Simulation summary

CdGa2SnAs4 in I-42m, holes; HSE06 + SOC; largest ratio of power factor to scattering time at 300 K: 7.8 ×10¹⁰ W/(m K² s); largest ratio of power factor to scattering time at 600 K: 28 ×10¹⁰ W/(m K² s); largest ratio of power factor to scattering time at 900 K: 56 ×10¹⁰ W/(m K² s)